Calculated properties

At the PBEsol (partly with r2SCAN force constants) + T-matrix and Boltzmann transport level, the iron interstitial (Fe<sub>i</sub>) in 4H-SiC (space group P6<sub>3</sub>mc) (4H phase, 1 × 10^20 cm^-3 of defects with charge -2, ignoring scattering by free carriers, mean over crystal directions) (remark: the same calculation in r2SCAN missed its lab check on dopants that give free carriers; the defect's scattering is probably a little low; from a small supercell, whose images affect the defect strongly) shows a reduction in lattice thermal conductivity at 300 K of 56 % and an additional thermal resistivity at 300 K of 3.1 m K/kW.